DFT results

r²SCAN on HSE06 geometries run on β-N4Si3 (P6_3/m), N vacancy (VN), q = -2, S = 1/2, 3-fold coordinated N site with a mean Si–N distance of 1.74 Å, approximate Cs symmetry finished: total nitrogen spin population = 0.29 electrons, total silicon spin population = 0.71 electrons